DFT results

r²SCAN run on rhombohedral Ti4MoC5 [R-3m, #166], dilute limit of Ca doping finished: enthalpy of dissolution per Ca atom = 1.77 eV, ΔH_sol(Ca) at saturation = 2.24 eV, volume change per Ca solute atom = 6.6 Å^3